According to DFT-HSE06, lithium at an interstitial site (Liᵢ) in CsOH·3H₂O [P2₁/c, #14] (remark: further charges may be stable) has a transition level ε(0/+1) measured from the VBM of 6.39 eV and a transition level ε(0/+1) measured down from the CBM of 0.12 eV.
At the DFT-HSE06 level, the aluminum-hydrogen pair (Al_Zr–Hᵢ) in HfZrO₄ (HZO) [Pc, #7] (an ordered alloy) shows a pair binding energy ((Al_Zr-Hᵢ)⁺¹ from Al_Zr⁰ + Hᵢ⁺¹, energy released on pairing) of 0.28 eV, a pair binding energy ((Al_Zr-Hᵢ)⁰ from Al_Zr⁻¹ + Hᵢ⁺¹, energy released on pairing) of 0.81 eV and a pair binding energy ((Al_Zr-Hᵢ)⁻² from Al_Zr⁻¹ + Hᵢ⁻¹, energy released on pairing) of -0.01 eV.
According to DFT-HSE06, a zirconium-on-barium antisite (ZrBa) in perovskite barium zirconium sulfide (remark: further charges may be stable) has a transition level ε(+1/+2) measured from the VBM of 1.81 eV, a transition level ε(+1/+2) measured down from the CBM of 0.00 eV, a transition level ε(0/+1) measured from the VBM of 1.81 eV and a transition level ε(0/+1) measured down from the CBM of 0.00 eV.
At the DFT-r2SCAN level, the (114) surface of Y3Zn4Si4 [Immm] (ending in Si over Si and Zn) shows an out-of-plane displacement of outer silicon atoms (positive away from the slab centre) of -0.04 angstrom.
At the r2SCAN with HSE06 band edges level, a selenium-on-sulfur antisite (SeS) in Be₂SeS [I4̄2d, #122] (in the growth that favours it most) shows an E_f(q = 0, E_F = E_VBM) of 0.03 eV.
According to r2SCAN+U, a random mixed crystal of Zn(V₀.₇₅Fe₀.₂₅)₂O₄ [I4₁/a, #88] has an E_form of -2.2 eV per atom.
At the r2SCAN with HSE06 band edges level, a sulfur-on-arsenic antisite (SAs) in Na₃AsS₃ (sodium thioarsenite) [P2₁3, #198] (in the growth that favours it most) shows an E_f(q = +1, E_F = E_VBM) of -0.57 eV, an E_f(q = 0, E_F = E_VBM) of 1.16 eV and an E_f(q = -1, E_F = E_VBM) of 2.58 eV.
According to DFT-r2SCAN, a random mixed crystal of TiNi₀.₂₅Cu₀.₇₅Si [Pnma, #62] has an E_form of -0.6 eV per atom.
According to r2SCAN with HSE06 band edges, an oxygen vacancy (VO) in InY₃O₆ [R3̄, #148] (site 18f at 0.03 0.21 0.4) (remark: further charges may be stable) has a photoluminescence linewidth at 300 K for recombination of a valence-band hole with the defect in charge state +1 of 0.64 eV.
According to DFT-HSE06, the (001) surface plane of AlTlI₄ [P2₁/c, #14] (I-terminated, with I and TlAl beneath, from the bulk band edges) has a conduction band minimum below the vacuum level of 2.8 eV.
According to r2SCAN+rVV10, La₆C₂N [C2/m, #12] has an energy of exfoliation of 74.5 meV Å⁻², an energy per atom required to isolate a layer from the bulk of 296 meV per atom, a Fermi-level DOS of the isolated layer of 0.50 per eV per atom, a monolayer WF of 3.59 eV and a monolayer thickness between outermost atomic centers of 2.88 angstrom.
At the r2SCAN+rVV10 level, the (101) surface plane of MnSrBaSe₃ [Pnma, #62] (Sr-terminated, with 2 Se and BaSe beneath) shows an out-of-plane displacement of outer strontium atoms (positive away from the slab centre) of -0.63 angstrom.
At the r2SCAN+U level, the (010) surface plane of TiMnSb₂O₈ [Cmmm, #65] (terminated by 2 O, with MnTiSb₂O₄ beneath, from the bulk band edges) shows a conduction band minimum below the vacuum level of 5.5 eV.
According to r2SCAN+rVV10 with HSE06 band edges, carbon substituting for antimony (CSb) in CdKSb [P4/nmm, #129] has a number of unpaired electrons in the 0 charge state of 1 and a number of unpaired electrons in the -1 charge state of 0.00.
According to DFT-r2SCAN, the (011) surface plane of SnSrSiS₄ [P2₁/m, #11] (SnS₂-terminated, with SrS beneath) has a mean of the two principal surface stresses (tension positive) of 0.2 N/m.
At the DFT-HSE06 level, the carbon-silicon pair (CO–SiAl) in α-aluminum oxide [R3̄c, #167] shows a metastable transition level ε(+3/+4) measured from the VBM of 1.39 eV, a metastable transition level ε(+3/+4) measured down from the CBM of 6.71 eV, a metastable transition level ε(-2/-1) measured from the VBM of 7.92 eV, a metastable transition level ε(-2/-1) measured down from the CBM of 0.19 eV, a metastable transition level ε(-3/-2) measured from the VBM of 7.19 eV and a metastable transition level ε(-3/-2) measured down from the CBM of 0.92 eV.
According to DFT-HSE06, a random mixed crystal of MgTeSe (Se fraction 0.896) [P6₃mc, #186] has a calculated bandgap energy of 3.3 eV.
At the r2SCAN with HSE06 band edges level, a phosphorus-on-fluorine antisite (PF) in ZnSrPF [P4/nmm, #129] (in the growth that favours it most) shows an E_f(q = +2, E_F = E_VBM) of 2.16 eV, an E_f(q = +1, E_F = E_VBM) of 3.10 eV, an E_f(q = 0, E_F = E_VBM) of 3.17 eV and an E_f(q = -1, E_F = E_VBM) of 5.71 eV.
According to DFT-HSE06, the (110) surface of Ag2FeSnS4 [I-42m] (ending in Ag2S2 over FeSnS2, from the bulk band edges) has an IP of 6.8 eV.
At the r2SCAN+rVV10 level, NpSbTe₄ [C2/m, #12] shows a stacking period per layer in the parent crystal of 6.65 angstrom and a closest atomic contact between neighboring layers of 3.84 angstrom.
At the r2SCAN+rVV10 with HSE06 band edges level, chromium substituting for indium (CrIn) in zinc-blende indium arsenide [F4̄3m, #216] shows a number of unpaired electrons in the +1 charge state of 2 and a number of unpaired electrons in the 0 charge state of 3.
According to r2SCAN with HSE06 band edges, an oxygen self-interstitial (Oᵢ) in W₂Sr₃O₉ [C2/c, #15] has a number of unpaired electrons in the +4 charge state of 0.00, a number of unpaired electrons in the +3 charge state of 1, a number of unpaired electrons in the +2 charge state of 0.00, a number of unpaired electrons in the 0 charge state of 0.00 and a number of unpaired electrons in the -2 charge state of 0.00.
According to r2SCAN with HSE06 band edges, F on O's site in TiSn3O8 [Immm] (site 8m at 0.24 0 0.19) (remark: further charges may be stable) has a number of unpaired electrons in the +1 charge state of 0.00 and a number of unpaired electrons in the 0 charge state of 1.
At the DFT-HSE06 level, Sn on Bi's site in RbBiCr4O14 [P21/c] (remark: further charges may be stable) shows a transition level ε(-1/+1) measured from the VBM of 2.78 eV and a transition level ε(-1/+1) measured down from the CBM of 0.65 eV.
According to DFT-r2SCAN, the (001) surface plane of FeMoWB₂ [Imm2, #44] (Mo-terminated, with W beneath) has a workfunction of 4.7 eV.
At the r2SCAN+rVV10 level, InAlSeS2 [Cmc21] shows a calculated energy band gap of an isolated layer of 2.58 eV and a calculated monolayer direct band gap of 2.67 eV.
According to r2SCAN+rVV10 with HSE06 band edges, Al on Ge's site in Ag2CdGeTeSe3 [Cm] (in the growth that favours it most) has an E_f(q = 0, E_F = E_VBM) of 0.83 eV and an E_f(q = -1, E_F = E_VBM) of 0.84 eV.
According to DFT-r2SCAN, the (0001) surface plane of trigonal lithium hexafluorozirconate (terminated by half a layer of Li, with 3 F beneath) has a mean of the two principal surface stresses (tension positive) of -1.3 N/m.
At the DFT-HSE06 level, a nitrogen self-interstitial (Nᵢ) in Y₂(CN₂)₃ (yttrium carbodiimide) [R3̄c, #167] shows a transition level ε(-1/+1) measured from the VBM of 2.81 eV, a transition level ε(-1/+1) measured down from the CBM of 2.42 eV, a transition level ε(-3/-1) measured from the VBM of 5.06 eV and a transition level ε(-3/-1) measured down from the CBM of 0.16 eV.
At the DFT-r2SCAN level, V₂Zn₄O₉ [P2₁, #4] shows an energy above the ground-state hull of 8 meV per atom, a cohesive energy of 4.79 eV per atom and a mass per unit volume of 4.67 g/cm^3.
According to DFT-r2SCAN, the (110) surface plane of ZnTi₂B₂ [Cmmm, #65] (terminated by half a layer of Zn, with B beneath) has a workfunction of 4.5 eV.
According to r2SCAN+U, the (001) surface plane of Ta₂NiMg₂O₈ [C2/c, #15] (O-terminated, with 2 O beneath) has an out-of-plane displacement of outer oxygen atoms (positive away from the slab centre) of 0.04 angstrom.